Computed values

When an isolated sheet of rhombohedral diantimony triselenide (R-3m) (2-layer slab) is calculated with PBE+D3(BJ), the electron affinity is 4.88 eV. In the lab, Sb2Se3 (Pnma) shows an electron affinity of 4.15 eV. When 3C-aluminium nitride(110) (t_film = 10.9 Å) is calculated with DFT-LDA, the electron affinity is 3.33 eV. When AlN (phase not stated) is measured, the electron affinity is 1.9 eV (clean surface, approximate). When the (11-20) surface of Cd2Zn3S5 (R3m) (6.0 Å film) is calculated with GGA-PBE, the electron affinity is 3.92 eV. When In2AlSb2As(11-20) (P3m1) (t_film = 8.9 Å) is calculated with GGA-PBEsol, the electron affinity is 3.98 eV. We ran PW91 on Hg2PBr(11-20) (R3m) (t_film = 4.3 Å) and found that its electron affinity is 3.85 eV. We ran PBEsol+D3(BJ) on the (11-20) surface of Zn2AsBr (R3m) (6.1 Å film) and found that its electron affinity is 3.60 eV. We ran DFT-LDA on the (100) surface of cubic GeTe (Fm-3m) (6.0 Å film) and found that its electron affinity is 3.67 eV. Measurements on GeTe (R3m) find an electron affinity of 4.2 eV (2e+20 carriers per cm³, from Al-Al2O3-GeTe junction, tunnelling). When the (010) surface of GaNbO4 (Cmmm) (13.4 Å film) is calculated with GGA-PBE, the electron affinity is 5.45 eV.